First-principles data

formula, case, theory, remark, incorporation energy relative to an isolated Ga atom [eV]
interstitial Ga in Si-rich a-SiN:H (13 at.% H), "charge state 0, averaged over the lowest-energy site in each cell", HSE06 on r²SCAN geometries, not checked against measurements; the glass is a bond-switching model, -0.73